Computed values

Compound; Symmetry; Case; Functional; Remark; Mean electron effective mass [electron masses]
RbFeGaF6; P312; -; LDA+U; -; 0.57
S3 Sc2; No. 70; +1.6% [001] uniaxial strain; PBEsol; doubtful; 0.42